Computed values

We ran DFT (r2SCAN) on LaF3 in P63/mmc and found that its r2SCAN high-frequency relative permittivity is 2.76.

We ran isotropic Eliashberg theory in PBEsol on Tc2OsC in P-6m2 and found that its isotropic Eliashberg T_c is 0.3 K.

We ran DFT (r2SCAN) on K2Li2(SeO3)(SeO4) in P1 and found that its atomic volume is 16 A^3/atom.

When D022 TaPt3 is calculated with phonons alone in r2SCAN, at 300 K, the electron mean free path λ at 300 K (r2SCAN) is 12.8 nm.

We ran r2SCAN+rVV10 on SiB2O5 in C2 and found that its ρ_calc is 1.96 g/cm3, its signed distance to the hull of all other phases (positive above) is 59 meV atom⁻¹ and its cohesive energy (E_coh) is 6.66 eV per atom.

When Ti6C in R-3m is calculated with DFT (r2SCAN), the calculated band gap E_g is 0.0 eV.

We ran r2SCAN+D4 on SbOF in P21/c and found that its magnetic moment per atom is 0.0 μB/atom.

When RaB2C2 in I4/mcm is calculated with DFT (r2SCAN), the ρ_calc is 6.44 g/cm3, the signed distance to the hull of all other phases (positive above) is 48 meV atom⁻¹ and the cohesive energy (E_coh) is 6.00 eV per atom.

We ran rev-vdW-DF2 on CaPbBr4 in Pnc2 and found that its formation enthalpy is -1.5 eV per atom.

When pseudowollastonite-type BaGeO3 (gap: G0W0) is calculated with the Bethe-Salpeter equation (on r2SCAN's bands), the E_b^BSE (lowest singlet exciton) is 0.860 eV, the energy separation from S_1 to the first bright excitonic state is 212 meV, the energy of the first non-dark singlet exciton relative to the lowest singlet is 0.000 meV, the first bright exciton's total oscillator strength is 0.92 per nm³, the f_osc (first bright exciton, optimal polarization) is 2.8 per nm³ and the E(S_1) − E(T_1) is 228.5 meV.

When BaSrMg2S4 in Cm is calculated with r2SCAN+rVV10, the formation enthalpy is -2.0 eV per atom.

We ran hybrid DFT (HSE06) on Cu3In3Se4Br4 in P-4 and found that its calculated smallest direct band-gap energy E_g,dir is 1.45 eV.

We ran r2SCAN+rVV10 on In2ZrS4Cl2 in C2/m and found that its atomic volume is 24 A^3/atom.

We ran r2SCAN+rVV10 on Cs2LiSbS4 in I-42m and found that its calculated smallest direct band-gap energy E_g,dir is 2.70 eV.

We ran DFT (r2SCAN) on ZnInO(BO3) in C2/m and found that its CBM effective mass is 0.35 m0.

When Pb(HCO2)2 in P21212 is calculated with DFT (r2SCAN) (remark: without LO-TO splitting), the highest Γ-point phonon frequency is 2989 cm-1.